[DFT-PBEsol] Cd5S3Se2 (R3m, no. 160), uniaxially strained by -0.75% along [0001]: lattice constant a = 4.206 Å, lattice constant c = 51.05 Å, density = 5.200 g/cm³, mean distance to the nearest neighbour = 2.551 Å, shortest distance from S to its first shell of neighbours = 2.520 Å, longest distance from S to its first shell of neighbours = 2.546 Å
[DFT-PBEsol] cubic strontium titanium oxide, ε = +3% along [111], all other strain components zero: hole mass (harmonic mean over directions) = 1.174 m_e, energy relative to the unstrained cell = 10.39 meV/atom, uniaxial stress, positive in tension = 9.322 GPa
[DFT-PBEsol] hafnium zirconium titanium nitride (HfZr3Ti2N6) (P-3m1, no. 164), ε = +3% along [11-20], all other strain components zero: mean distance to the nearest neighbour = 2.193 Å, shortest distance from N to its first shell of neighbours = 2.145 Å, longest distance from N to its first shell of neighbours = 2.313 Å
[DFT-PBE] cadmium zinc indium oxide (CdZnIn4O8) (F-43m, no. 216), uniaxially strained by +0.75% along [001]: mean electron mass = 0.16 electron masses